GaAl3O6 (P-1) / DFT-HSE06 / lattice thermal conductivity along a at 300 K by the Boltzmann equation in HSE06: 21.21 W/(m K) / lattice thermal conductivity along b at 300 K by the Boltzmann equation in HSE06: 24.16 W/(m K) / lattice thermal conductivity along c at 300 K by the Boltzmann equation in HSE06: 18.66 W/(m K) / free path beyond which half of the heat is carried at 300 K by the Boltzmann equation in HSE06: 94.0 nm / mean lattice thermal conductivity with one isotope of each element at 300 K by the Boltzmann equation in HSE06: 21.57 W/(m K) / share of the heat-carrying phonons' scattering that is by four-phonon collisions at 300 K by the Boltzmann equation in HSE06: 2.7 %